Simulation summary

- Zn-for-Mo substitution in amorphous Mo2C, arithmetic mean over sites: RPBE on r2SCAN geometries (remark: not checked against measurements; a learned potential made the glass; some hops end in hardly any well; only 2 sites gave a value; sites were chosen for an easy hop of the host's atom) vacancy-mediated migration barrier into an adjacent Mo vacancy 0.30 eV, E_a(vacancy hop) − E_a(Mo self-hop), from barrier difference minus vacancy binding -1.17 eV